a learned potential, on slabs that it relaxed and DFT didn't gives tetragonal GaP3Si2 (No. 83) a mean surface energy γ of the equilibrium morphology (slabs relaxed by ML force field, not by DFT) of 0.71 J/m2, a Wulff area fraction of the main facet family from slabs relaxed with a machine-learning potential but not with DFT of 66 %, a flatness of the Wulff construction from slabs optimized with a machine-learned interatomic potential and not with DFT of 1, an equilibrium morphology elongation (slabs optimised with an ML potential, not with DFT) of 1.62 and a Wulff shape sphericity (MLIP-relaxed slabs, no DFT relaxation) of 0.86.

r2SCAN predicts that monoclinic O6Ti8Zr (No. 10) has an atomic volume of 12.4 Å³ per atom.

r2SCAN+rVV10 gives monoclinic AgHfTe4Y (No. 10) a calculated direct gap E_g^dir of 0.58 eV and a calculated E_g^SOC of 0.14 eV.

r2SCAN gives trigonal Al11Cu2Pd24TaZn10 (No. 164) an E_ads(H) from r2SCAN of -0.40 eV, an E_ads(N) from r2SCAN of -1.44 eV and a r2SCAN-calculated ΔΔE_ads(H − N) of 1.04 eV.

HSE06 predicts that tetragonal C31Si32 (No. 111) has an atomic volume of 10.4 Å³ per atom.

r2SCAN gives γ2-Al8Mn5 (No. 160) a K_0 of 87 GPa.

r2SCAN+rVV10 predicts that the orthorhombic Ba9K2O4Sn3(001) surface (No. 65) has a specific surface energy of 0.64 J/m2.

r2SCAN predicts that YBi3O6 (Ia-3) has a crystal density of 8.17 g cm⁻³, an E_hull (compound itself excluded from the hull) of 101 meV per atom and an atomisation energy per atom of 4.65 eV/atom.

r2SCAN predicts that tetragonal Fe5Si2Te2 (No. 84) has an atomic volume of 16.8 Å³ per atom.

HSE06+D3 predicts that NaLiCdSiTe4 (I-4) has an atomic volume of 30.0 Å³ per atom.

PBEsol, at the ground state's structure predicts that monoclinic Cs3I9Y2 (No. 15) has an estimated E_C − E_5d(Ce³⁺) of 0.65 eV.

r2SCAN gives wurtzite AsGa (No. 186) a calculated E_g of 0.97 eV. Measurements on AsGa (F-43m) find a band gap of 1.4 eV (300 K).